r2SCAN predicts that Mg (Im-3m) has a logarithmic moment ω_ln of the Eliashberg function of 5.8 meV, an Allen–Dynes root-mean-square phonon frequency ω_2 of 17 meV, a λ⟨ω²⟩ of 130 meV², a phonon energy at 50% of the integrated e-ph coupling strength λ of 9.8 meV and a phonon cutoff energy of 33 meV.